Computed values

Within PBE0-D3(BJ) on r²SCAN+rVV10 geometries, one Ar atom in densified vitreous SiO2 (at the migration bottleneck of one glass model, inside a ring with 8 Si and 8 O members, centred 1.71 Å from the nearest atom before gas insertion, tightest contact 2.52 Å from guest Ar to host O) (remark: not checked against measurements; the glass is a bond-switching model) is found to have a permeation barrier (highest point on the lowest-barrier path through the glass, relative to the free gas) of 2.09 eV and an Ea for diffusion (highest transition state on the easiest route through the glass vs. the most stable site) of 2.16 eV. Within rev-vdW-DF2 on r²SCAN+rVV10 geometries, one N2 molecule in threefold-coordinated (sp²) amorphous BN (at the limiting constriction of one model cell, a ring with 9 B and 9 N, centered 2.13 Å from the closest atom of the gas-free glass, tightest contact N–N at 2.48 Å) (remark: not checked against measurements; the glass is a bond-switching model; for the intact gas, which may also react with the glass) is found to have a permeation barrier (highest point on the lowest-barrier path through the glass, relative to the free gas) of 1.20 eV and an Ea for diffusion (highest transition state on the easiest route through the glass vs. the most stable site) of 1.28 eV. One Cl2 molecule in Si27C18O45H54 supercell representing low-k OSG (SiCOH) with 2 terminal methyls per 3 Si (at the bottleneck of one simulation cell, centered 1.74 Å from the nearest atom of the unperturbed glass, shortest guest–host contact Cl···H 2.47 Å) was studied in PBE0-D3(BJ) on r²SCAN+rVV10 geometries (remark: not checked against measurements; the glass is a bond-switching model; for the intact gas, which may also react with the glass; what the saddle joins is unconfirmed; a lower path may be missing; the top is approximate, as no saddle converged), where its permeation barrier (highest point on the lowest-barrier path through the glass, relative to the free gas) equals 0.38 eV and its Ea for diffusion (highest transition state on the easiest route through the glass vs. the most stable site) equals 0.79 eV. Within r²SCAN on r²SCAN+rVV10 geometries, one NH3 molecule in hydrogenated amorphous silicon (a-Si:H) containing 10% hydrogen (H12Si108 supercell) (bottleneck in one amorphous cell, ringed by 12 Si atoms, centred 2.25 Å from the closest atom of the unperturbed matrix, shortest contact d(H–H) = 1.79 Å) (remark: not checked against measurements; a learned potential made the glass; bonds of the glass change; for the intact gas, which may also react with the glass; another electronic state may be lower; a lower path may be missing) is found to have a permeation barrier (highest point on the lowest-barrier path through the glass, relative to the free gas) of 2.87 eV. Within rev-vdW-DF2 on r²SCAN+rVV10 geometries, one CO2 molecule in BPSG dielectric containing three boron and two phosphorus atoms per 14 silicon atoms (represented by Si28B6P4O75) (remark: not checked against measurements; the glass is a bond-switching model) is found to have a permeation energy barrier ΔE_perm (top of the easiest pathway through the glass, with the free gas as zero), median value for 5 cells of 1.02 eV and an activation energy for diffusion, from the most stable site to the top of the easiest path through the glass (median of 5 cells) of 1.40 eV. One Ne atom in hydrogenated a-SiCN containing 39 atom % H (Si36N22C28H54 supercell) (at the bottleneck of one simulation cell, centered 1.96 Å from the nearest atom of the unperturbed glass, shortest guest–host contact Ne···H 2.19 Å) was studied in r²SCAN on r²SCAN+rVV10 geometries (remark: not checked against measurements; the glass is a bond-switching model), where its permeation barrier (highest point on the lowest-barrier path through the glass, relative to the free gas) equals 0.20 eV and its Ea for diffusion (highest transition state on the easiest route through the glass vs. the most stable site) equals 0.24 eV. Within r²SCAN on r²SCAN+rVV10 geometries, one CO molecule in Si4O5N2 with an amorphous structure (remark: not checked against measurements; a learned potential made the glass; for the intact gas, which may also react with the glass) is found to have a permeation energy barrier ΔE_perm (top of the easiest pathway through the glass, with the free gas as zero), median value for 5 cells of 1.84 eV. Within r²SCAN+rVV10, one CO molecule in amorphous Si-O-C network in which 9% of the atoms are C and none are H (model stoichiometry Si42C10O64) (one cell's bottleneck, ring atoms: 10 Si + 1 C + 9 O, center to nearest atom of undisturbed glass: 2.35 Å, shortest contact: C–O 2.55 Å) (remark: not checked against measurements; the glass is a bond-switching model; for the intact gas, which may also react with the glass) is found to have a permeation barrier (highest point on the lowest-barrier path through the glass, relative to the free gas) of 0.48 eV, an Ea for diffusion (highest transition state on the easiest route through the glass vs. the most stable site) of 0.82 eV and a ZPE-corrected minus uncorrected permeation barrier of 0.05 eV. Within rev-vdW-DF2 on r²SCAN+rVV10 geometries, one Kr atom in amorphous SiBCN network in which 8% of the atoms are hydrogen (simulation cell Si28B24N54C8H10) (at the diffusion bottleneck of one model cell, within a ring of 4 silicon, 3 boron and 7 nitrogen atoms, centred 1.6 Å from the nearest atom of the undistorted glass, with a closest contact of 2.17 Å between Kr and B) (remark: not checked against measurements; the glass is a bond-switching model) is found to have a permeation barrier (highest point on the lowest-barrier path through the glass, relative to the free gas) of 5.46 eV and an Ea for diffusion (highest transition state on the easiest route through the glass vs. the most stable site) of 5.42 eV. One CH4 molecule in CH2-bridged OSG (SiCOH) with CH2 at 25% of the bridging sites (modeled as Si32C16O48H32) (bottleneck geometry for a single cell: centre to nearest atom of the empty glass 1.63 Å, shortest guest–glass separation H···H 1.97 Å) was studied in r²SCAN on r²SCAN+rVV10 geometries (remark: not checked against measurements; the glass is a bond-switching model; one of the path's saddles is unconfirmed, so the barrier may be too low), where its permeation barrier (highest point on the lowest-barrier path through the glass, relative to the free gas) equals 0.60 eV and its Ea for diffusion (highest transition state on the easiest route through the glass vs. the most stable site) equals 0.71 eV. Within PBE0-D3(BJ) on r²SCAN+rVV10 geometries, one Xe atom in amorphous SiO2 containing one OH for every six silicon atoms (simulated as Si36O75H6) (at the migration bottleneck of one glass model, inside a ring with 12 Si and 12 O members, centred 2.36 Å from the nearest atom before gas insertion, tightest contact 2.89 Å from guest Xe to host O) (remark: not checked against measurements; the glass is a bond-switching model) is found to have a permeation barrier (highest point on the lowest-barrier path through the glass, relative to the free gas) of 1.16 eV and an Ea for diffusion (highest transition state on the easiest route through the glass vs. the most stable site) of 1.62 eV. Within PBE0-D3(BJ) on r²SCAN+rVV10 geometries, one Xe atom in hydrogenated amorphous silicon nitride (SiN:H) with 20% H (modelled as Si44N62H26) (at one cell's bottleneck, in a ring of 6 Si, 5 N and 1 H atoms, centred 0.79 Å from the nearest atom of the undisturbed glass, closest contact Xe to H 2.36 Å) (remark: not checked against measurements; the glass is a bond-switching model; bonds of the glass change) is found to have a permeation barrier (highest point on the lowest-barrier path through the glass, relative to the free gas) of 6.29 eV and an Ea for diffusion (highest transition state on the easiest route through the glass vs. the most stable site) of 6.87 eV. Within PBE0-D3(BJ) on r²SCAN+rVV10 geometries, one triplet O2 molecule in fluorosilicate glass (SiOF) with 7% F (modelled as Si36F8O68) (at one cell's bottleneck, in a ring of 7 Si and 7 O atoms, centred 2.06 Å from the nearest atom of the undisturbed glass, closest contact O to O 2.57 Å) (remark: not checked against measurements; the glass is a bond-switching model; the search can miss sites where the gas takes an electron or reacts) is found to have a permeation barrier (highest point on the lowest-barrier path through the glass, relative to the free gas) of 0.59 eV and an Ea for diffusion (highest transition state on the easiest route through the glass vs. the most stable site) of 0.82 eV. One Xe atom in amorphous SiOCN network in which 11% of the atoms are hydrogen (simulation cell Si40O40N18C10H14) (at the bottleneck window of one cell, a ring made up of 9 Si, 6 N and 3 O, centered 1.75 Å from the nearest atom of the guest-free glass, shortest contact r(Xe···H) = 2.48 Å) was studied in r²SCAN on r²SCAN+rVV10 geometries (remark: not checked against measurements; the glass is a bond-switching model), where its permeation barrier (highest point on the lowest-barrier path through the glass, relative to the free gas) equals 2.78 eV and its Ea for diffusion (highest transition state on the easiest route through the glass vs. the most stable site) equals 2.79 eV. Within r²SCAN+rVV10, one Cl2 molecule in phosphosilicate glass with one P to eight Si (modelled as Si32P4O74) (at one cell's bottleneck, centred 1.71 Å from the nearest atom of the undisturbed glass, closest contact Cl to O 2.73 Å) (remark: not checked against measurements; the glass is a bond-switching model; the gas only turns or shifts at the saddle) is found to have a permeation barrier (highest point on the lowest-barrier path through the glass, relative to the free gas) of 1.67 eV, an Ea for diffusion (highest transition state on the easiest route through the glass vs. the most stable site) of 2.31 eV and a ZPE-corrected minus uncorrected permeation barrier of 0.04 eV.